gaseous Al(NEtMe)3⁻, doublet, anion of: tris(ethylmethylamido)aluminium; ωB97X-D3(BJ) (remark: the ion is at best metastable); net atomic charge of aluminum in the Hirshfeld scheme: 0.21 e; Hirshfeld charge on each ethylmethylamido ligand: -0.41 e; Hirshfeld spin on Al: 0.69; Hirshfeld spin population on each ethylmethylamido ligand: 0.11